* ZnY2S4 (Pnma), (100) slab, outermost layer Y, subsurface 2 S, from the bulk band edges: HSE06 ionisation energy 7.1 eV
* zincblende CdS, F(S), under the most favorable growth conditions for the defect: r2SCAN with HSE06 band edges (remark: further charges may be stable) formation energy at the VBM for charge state +1 -0.67 eV, formation energy at the VBM for charge state 0 1.41 eV
* Si2BP (I-42d), (112) slab, outermost layer BP, subsurface Si, from the bulk band edges: HSE06 conduction band minimum below the vacuum level 4.6 eV
* CuNb4Si (P4/mcc), (110) slab, outermost layer 2 Nb, subsurface Nb: r²SCAN electron work function 4.0 eV
* monoclinic As2Te3, Se(As), 4i site at (0.12, 0, 0.44): HSE06 (+1/-1) level relative to the valence band maximum 0.46 eV, (+1/-1) level's depth below the conduction band minimum 0.28 eV
* SrSbF5 (Pbcm), (010) slab, outermost layer 2 F, subsurface Sb, from the bulk band edges: HSE06 ionisation energy 7.9 eV
* BaMn2P2 (I4/mmm), (103) surface, ending in Mn over P: r²SCAN surface energy σ 0.7 J/m^2
* CeIr2Si (I41/amd), (103) surface, ending in Ce over Ir, Ce and Si: r²SCAN sphere-integrated magnetic moment of the topmost cerium atoms 0.98 Bohr magnetons
* Ag6W3O20Te4 (C2/c), O(i): HSE06 (remark: further charges may be stable) (0/-1) level relative to the valence band maximum 1.02 eV, (0/-1) level's depth below the conduction band minimum 2.86 eV, (-1/-2) level relative to the valence band maximum 1.38 eV, (-1/-2) level's depth below the conduction band minimum 2.50 eV
* LaInTeO6 (P312), (10-10) surface, ending in In over 2 O, from the bulk band edges: r²SCAN conduction band minimum below the vacuum level 3.0 eV
* 4H-SnS2 (P63mc), neutral V(S), 2a site (0, 0, 0.12), S-rich conditions: r2SCAN+rVV10 formation enthalpy 2.2 eV
* BeNa2B2O5 (C2/c), Ce(Na): HSE06 (remark: further charges may be stable) (0/-2) level relative to the valence band maximum 6.45 eV, (0/-2) level's depth below the conduction band minimum 0.31 eV
* Ru4BaSb12 (Im-3), (110) slab, outermost layer a half layer of Sb, subsurface Sb: r²SCAN electron work function 4.7 eV
* Y1.25Sc3.75Ge3 (P63/mcm), random substitutional alloy: r²SCAN mixing enthalpy 27.4 meV/atom, enthalpic interaction parameter 0.234 eV per shared site, ρ_calc 4.82 g/cm³, volume expansion relative to Vegard's rule 0.5 %
* ThNF (R-3m), V(F): DD-RSH-CAM (+1/0) level relative to the valence band maximum 2.50 eV, (+1/0) level's depth below the conduction band minimum 1.43 eV, (0/-1) level relative to the valence band maximum 3.32 eV, (0/-1) level's depth below the conduction band minimum 0.61 eV
* C34H18O20Sr5 (P-1), (001) slab, outermost layer 2 H, subsurface a half layer of H, 2 C and 2 C: r2SCAN+rVV10 outward shift δz of outer H atoms with respect to mid-slab 0.01 Å
* LaLu0.5Sc0.5O3 (Pnma), random alloy: HSE06 energy of the lowest conduction band near the k-point (0.05, 0.04, 0.25) above the valence-band top 6.01 eV, band gap to the lowest conduction band at (0.5, 0, 0.5) on the Brillouin zone boundary 6.39 eV
* I-WCu2S4 (I-42m), V(W): r2SCAN+rVV10 with HSE06 band edges (remark: further charges may be stable) no-phonon line energy for hole trapping by the defect in charge state -1 1.58 eV, lattice relaxation energy for hole capture by the -1 charge state 0.27 eV, peak emission energy Eem for hole capture at charge -1 (if radiative) 1.31 eV, FWHM at room temperature of the luminescence from hole capture by a centre of charge -1 0.28 eV
* tilasite (CaMgAsO4F), V(As), under the most favorable growth conditions for the defect: r2SCAN with HSE06 band edges ΔHf (EF = E_VBM + Eg/2) 6.22 eV
* Bi2SnTe4 (R-3m), (0001) surface, ending in Te over Bi: r2SCAN+rVV10 cleavage energy per unit area 19.4 meV/Å^2, isotropic part of the surface stress tensor (positive for tension) 0.1 N/m
* Y4BaSi5O17 (P21/m), Ba(Y), Wyckoff position 4f (0.35, 0.66, 0.02): r2SCAN with HSE06 band edges (remark: further charges may be stable) free-to-bound emission linewidth at room temperature (electron capture in charge state 0) 0.77 eV
* MgSi16O32 (P2/m), (110) surface, ending in Si (out of Si2O3) over SiO3 (out of Si2O3) and O, from the bulk band edges: r²SCAN ionisation energy 5.0 eV
* WMoSe4 (P-6m2), (0001) surface, ending in Se over Mo, from the bulk band edges: r2SCAN+rVV10 ionisation energy 5.1 eV
* hexagonal GaN, Be(Ga), under the most favorable growth conditions for the defect: r2SCAN with HSE06 band edges formation energy at the VBM for charge state +1 3.53 eV, formation energy at the VBM for charge state 0 2.78 eV, formation energy at the VBM for charge state -1 2.92 eV